Calculated properties

compound  theory  energy change in the hop [eV]  migration barrier [eV]
As migration in the -1 charge state along O-Si⁴⁺-O at the Si(110)/SiO₂ interface (model A, around site 40, Si-O-Si angles 160° and 117°)  PET-MAD (a learned potential)  0.540  0.54
O hopping along O-Si⁴⁺-O at a Si(110)/SiO2 interface, model H (around 10: Si-O-Si 122° and 120°)  r²SCAN (CP2K, on a learned potential's structure)  0.395  0.727
O–Si(IV)–O hopping pathway for selenium at the interface between Si(001) and SiO₂ (structure B, around site no. 21, Si–O–Si bridges of 150° and 141°)  PET-MAD (a learned potential)  -1.02  0.45
Ge hopping along Si⁰-Si²⁺-O at a Si(001)/SiO2 interface, model A (entry 3: Si-Si 2.40 Å, Si-O-Si 126°) at +0.6% strain  r²SCAN (VASP, on a learned potential's structure, mesh: 2, spin orbit: False)  -0.132  0.774